Compound	Space group	Theory	Crystallographic density Dx [g/cc]	avg. NN distance rNN [Å]	Cell parameter a [Å]	Average Zr-site bond length (8 nearest neighbors) [Å]
B2 ZrPd	Pm3̄m	r2SCAN	8.816	2.892	3.339	2.892